Formula	Space group	Case	Functional	Remark	Result	experiment
orthorhombic CdPb₂S₃ (cadmium lead sulfide)	Immm	ε_biax = -1.6% in the (001) plane	r²SCAN	-	lowest optical phonon at the zone centre (negative if imaginary) 34.35 cm⁻¹; mean electronic relative permittivity 11.72; long-wavelength refractive index (mean over directions) 3.423	-
rhombohedral GaAlP₂ (gallium aluminum phosphide)	R-3m	ε_biax = +2% in the (0001) plane	r²SCAN	-	lowest optical phonon at the zone centre (negative if imaginary) 62.95 cm⁻¹	-
monoclinic Na₂YBiTe₃Se	Pm	ε_biax = +2% in the (010) plane	GGA-PBEsol	-	lowest optical phonon at the zone centre (negative if imaginary) 41.83 cm⁻¹; mean electronic relative permittivity 9.395; long-wavelength refractive index (mean over directions) 3.065	-
ScNbAl4	F-43m	-	PET-OMat-S (machine-learned potential)	-	lowest optical phonon at the zone centre (negative if imaginary) 141.1 cm⁻¹	-
Sr2ScTaO6	I4/m	-	GGA-PBEsol	-	lowest optical phonon at the zone centre (negative if imaginary) -51.24 cm⁻¹; mean electronic relative permittivity 4.732; long-wavelength refractive index (mean over directions) 2.175; birefringence (extraordinary less ordinary index) 0.025	-
tetragonal ZnSnAs₂ (zinc tin arsenide)	P-4m2	-	r²SCAN	-	lowest optical phonon at the zone centre (negative if imaginary) 63.52 cm⁻¹; mean lattice thermal conductivity at 300 K 21.08 W/(m K); lattice thermal conductivity across the c axis at 300 K 22.14 W/(m K); lattice thermal conductivity along the c axis at 300 K 18.96 W/(m K); mean lattice thermal conductivity at 300 K with a single isotope of each element 21.78 W/(m K)	ZnSnAs2 (chalcopyrite, I-42d): thermal conductivity = 15 W/(m K) (300 K)
hexagonal InGaAlN₃ (indium gallium aluminum nitride)	P6₃mc	-	PET-MAD-S 1.6 (machine-learned potential)	-	lowest optical phonon at the zone centre (negative if imaginary) 57.12 cm⁻¹; mean lattice thermal conductivity at 300 K 73.51 W/(m K); lattice thermal conductivity across the c axis at 300 K 83.25 W/(m K); lattice thermal conductivity along the c axis at 300 K 54.03 W/(m K); mean lattice thermal conductivity at 300 K with a single isotope of each element 75.49 W/(m K)	-
monoclinic SrAl₄O₇ (strontium aluminum oxide)	C2/c	-	GGA-PBEsol	-	lowest optical phonon at the zone centre (negative if imaginary) 96.32 cm⁻¹; mean electronic relative permittivity 2.842; long-wavelength refractive index (mean over directions) 1.686	refractive index = 1.64 (at 589 nm, greatest principal value)
WMoO6	R3m	+2% uniaxial strain along [0001], other dimensions held	GGA-PBEsol	doubtful: two programs disagree under PBEsol	lowest optical phonon at the zone centre (negative if imaginary) 50.96 cm⁻¹	-
SiO2	I41/amd	-	rigid-ion Morse (force field)	doubtful: it relaxed to a cell whose proportions differ from the given one's by over 8%	lowest optical phonon at the zone centre (negative if imaginary) 155.7 cm⁻¹	-
trigonal SnSi₅C₆	P3m1	ε_biax = -2.4% in the (0001) plane	GGA-PBEsol	-	lowest optical phonon at the zone centre (negative if imaginary) 89.84 cm⁻¹; mean lattice thermal conductivity at 300 K 186.7 W/(m K); lattice thermal conductivity across the c axis at 300 K 244.9 W/(m K); mean lattice thermal conductivity at 300 K with a single isotope of each element 232.7 W/(m K)	-
L12-ordered Au₃Cu	-	-	r²SCAN	-	lowest optical phonon at the zone centre (negative if imaginary) 79.80 cm⁻¹; electron-phonon coupling constant λ 0.237; electrons' mean free path at 300 K 22.31 nm	-
tetragonal Mg₃ZnS₄ (magnesium zinc sulfide)	I-42m	constrained to the Mg₃ZnSe₄ lattice	r²SCAN	-	lowest optical phonon at the zone centre (negative if imaginary) 115.7 cm⁻¹; mean electronic relative permittivity 4.111; long-wavelength refractive index (mean over directions) 2.027; birefringence (extraordinary less ordinary index) 0.001	-
double perovskite Ba₂MgTeO₆	-	-	LDA	-	lowest optical phonon at the zone centre (negative if imaginary) 131.5 cm⁻¹	-
L21 FeCo₂Ge	-	uniaxial strain ∥ [110]: -1.2%	r²SCAN	-	lowest optical phonon at the zone centre (negative if imaginary) 213.9 cm⁻¹	-
monoclinic intermetallic TaNbWAg₃	Pm	-	PET-OMat-S (machine-learned potential)	-	lowest optical phonon at the zone centre (negative if imaginary) 12.40 cm⁻¹	-
rhombohedral Ga₇P₂As₃Sb₂	R3m	-	GFN1-xTB (tight binding)	-	lowest optical phonon at the zone centre (negative if imaginary) 23.07 cm⁻¹	-
Y3LiCu2	P4/mmm	-	PET-MAD-S 1.6 (machine-learned potential)	-	lowest optical phonon at the zone centre (negative if imaginary) 63.05 cm⁻¹	-
orthorhombic Ga₃Al₂N₅ (gallium aluminum nitride)	Imm2	-	r²SCAN	-	lowest optical phonon at the zone centre (negative if imaginary) 136.7 cm⁻¹; mean lattice thermal conductivity at 300 K 96.10 W/(m K); mean lattice thermal conductivity at 300 K with a single isotope of each element 103.1 W/(m K)	Al0.4Ga0.6N (alloy, P63mc): thermal conductivity = 25 W/(m K) (300 K, 0.7 um thick HVPE film on sapphire, 3-omega)
tetragonal intermetallic IrIn₆	P4/mmm	under 4 GPa pressure	GGA-PBEsol	-	lowest optical phonon at the zone centre (negative if imaginary) 43.13 cm⁻¹	-
A15 Ta₃Au	Pm-3n	ε_biax = -0.5% in the (001) plane	HSE	-	lowest optical phonon at the zone centre (negative if imaginary) 77.76 cm⁻¹	-
ScNiRhSi2	I-4m2	-	HSE	-	lowest optical phonon at the zone centre (negative if imaginary) 167.2 cm⁻¹	-
AuBiTe2	R-3m	-	r²SCAN	-	lowest optical phonon at the zone centre (negative if imaginary) 50.20 cm⁻¹	-
tetragonal CdSe (cadmium selenide)	P4₂/mnm	-	r²SCAN	-	lowest optical phonon at the zone centre (negative if imaginary) 11.40 cm⁻¹	-